Calculated properties

Task: estimate the DFT (PBEsol) result for ScInGa2O6 (P-3m1).
Answer: isotropic shear modulus μ (Hill approximation) 80.41 GPa, Hill Young's modulus EH 211.5 GPa, C11 290.1 GPa, C12 152.1 GPa and C13 139.3 GPa